Simulation summary

r2SCAN predicts that apatite-type Ba10(PO4)6S has an electron–LO-phonon coupling constant αe of 5.80, a hole–LO-phonon Fröhlich coupling αh of 14.2 and an effective LO phonon energy ħω_LO of 37 meV.